A Ga atom (neighbours O at 1.82, 1.86, 1.89 and 1.93 Å; nearest metal Zn at 3.27 Å; 2.43 Å from the defect) at interstitial H (charge +1; as a hydroxyl; nearest metals Ga at 2.4 Å, In at 2.6 Å, In at 2.8 Å, Zn at 2.9 Å and Ga at 3.1 Å) in a-InGaZnO4 cooled at a rate of 270 × 10¹² K/s was studied in HSE06 ΔSCF on r2SCAN geometries (remark: not checked against measurements; a learned potential made the glass; without the cell's charged background, about 0.2 eV higher per unit of positive charge), where its ΔBE(Ga 2p) relative to the Ga mean in the defect-free film equals 0.30 eV.